Calculated properties

r²SCAN on HSE06 geometries gives Pd on Al's site in wurtzite AlN (P63mc) (charge 0, spin 3/2, about C3v symmetry, nucleus: N with 4 Al at 1.88 to 1.90 Å, 4.8 Å from the atom with the most spin, mean of 6 alike) a ¹⁴N quadrupole coupling constant e²qQ/h of -0.12 MHz and a net spin within the atom's Voronoi cell of 0.017 electrons.

optB88-vdW//rev-vdW-DF2 predicts that the reaction SiCl2CH2CHCH2* → CH2CHCH2* + SiCl2* on Co/Si-terminated CoSi2(110) (remark: the same calculation in rev-vdW-DF2 missed its lab check) has an activation energy from the adsorbed reactant of 1.20 eV.

RPBE//rev-vdW-DF2 predicts that the Rh(C₂H₄)₂ adsorbate on the RhAl(110) slab with mixed Al–Rh termination and a pre-existing adlayer of 4.0 Al(CH₃) units per nm² (surface cell area 1.01 nm²) (remark: the same calculation in rev-vdW-DF2 missed its lab check on clean surfaces; an adsorbed state may be short-lived) has a formation energy E_f with respect to solid rhodium and gaseous CH₄ and H₂ of 4.85 eV and a ΔΔE_ads vs. clean surface (positive = weaker binding) of 0.53 eV.

HSE06 gives a C vacancy near the interface of SiO2 on the polar faces of 4H-SiC (model 3) (3.2 Å into the 4H-SiC from interface 2, the C face, (000-1), of 4H-SiC against SiO2, at a site bonded to 4 Si) (remark: one site in one model; a metastable level; a nearby site is lower; a lower state of another sort isn't counted; this method missed its lab check) an optical transition level for charge +2 → +1 above EV of 4H-SiC of 1.95 eV, an energy gained by relaxing the defect in charge state +1 from the geometry of charge state +2 of 0.60 eV, an optical transition level for charge +1 → +2 above EV of 4H-SiC of 0.68 eV, an energy gained by relaxing the defect in charge state +2 from the geometry of charge state +1 of 0.68 eV and a ΔQ between the relaxed geometries of charge states +2 and +1 of 2.2 amu^½ Å.

r²SCAN gives the F-for-O substitution in amorphous Ga-Zn oxide with 2 Ga to every 1 Zn (charge: +1, species: fluoride, F neighbors: Ga 1.91 Å, Ga 1.91 Å) (remark: a learned potential made the glass) a highest local vibrational mode frequency of the defect (harmonic, frozen host) of 464 1/cm and an AIM charge q(F) of that atom of -0.77 e.

r²SCAN gives an unsupported 1.88-nm-thick nanosheet with (101) faces, made of tetragonal Al3 Hf1 (I4/mmm, No. 139) (D0_22, 21-layer slab, both surfaces Al-terminated, cleavage plane 0.90 Å above the next Al plane, T = 300 K, transport along [11̄1̄]) (remark: not checked against measurements; partly reconstructed from the ideal cut) a ballistic conductance per unit width at E − EF = -0.2 eV of 10.6 G₀/nm, a ballistic conductance per unit width at E − EF = -0.1 eV of 10.0 G₀/nm, a ballistic conductance per unit width at E − EF = +0.1 eV of 8.27 G₀/nm and a ballistic conductance per unit width at E − EF = +0.2 eV of 7.69 G₀/nm.

optB88-vdW//rev-vdW-DF2 gives SiHI₂ adsorbed on a silicon-terminated Mo₃Si(110) slab precovered with 5.9 oxygen atoms per nm² (surface cell area 1.35 nm²) (remark: the same calculation in rev-vdW-DF2 missed its lab check on clean surfaces; the layer rearranges into a higher form than its reference, and a lower one may exist) a formation energy (gas-phase references: HI, SiH₄, H₂) of -3.02 eV.

RPBE//r²SCAN+rVV10 predicts that the etch step (*F)(*S)(*SH)ZnF → the surface without it + ZnF2(g) (ZnF2 leaving; once the site has reacted with 2 HF) on clean zincblende ZnS(110) (1.22 nm² surface cell) (remark: not checked against measurements) has an energy change of reaction through to fully separated products of 0.48 eV.